1. Sc2BiS (R3m): r²SCAN average atomic basin volume of scandium from Bader analysis 12.2 Å3, average atomic basin volume of bismuth from Bader analysis 36.5 Å3, average atomic basin volume of sulfur from Bader analysis 26.4 Å3
2. MgNiAu2O6 (C2/c): r2SCAN+U calculated bandgap energy 0.00 eV
3. Ba3Te (#166): r2SCAN+rVV10 net spin moment 0.00 μ_B/atom
4. F6FeNa2 (#139): r2SCAN+U E above hull 81 meV/atom, mass per unit volume 3.22 g/cm3